DFT results

Within r²SCAN, an O vacancy near the interface of SiO2 on the polar faces of GaN (1.1 Å into the amorphous SiO2 from interface 2, the N face, (000-1), of GaN against SiO2, total charge +1, reaction: Si-H-Si → Si-Si + H on a nearby anion) (remark: one path at one site in one model; not checked against measurements) is found to have a forward activation energy of 1.92 eV, an activation energy of the reverse reaction of 2.06 eV and an energy change of the reaction (products minus reactants) of -0.14 eV.

A surface W atom (bonded to 10 W, and to Ru of the adsorbate; level with the adsorbate-free surface's top heavy atom; one of 2 alike) beside intact adsorbed RuCp2 on bare W(110) (coverage 0.88 per nm²) was studied in r2SCAN+rVV10 (remark: partly dissociated, with a bond stretched by over 18%), where its minimum W–W bond length equals 2.70 angstrom, its longest W–W bond length equals 3.29 angstrom and its W–Ru bond length to the adsorbate equals 2.49 angstrom.